Computed values

Pb2SeSO6, sheet by r2SCAN (remark: doubtful: the cell and its end members may not have kept one structure) => energy of mixing from PbSeO3 and PbSO3 as such sheets 1.708 meV/atom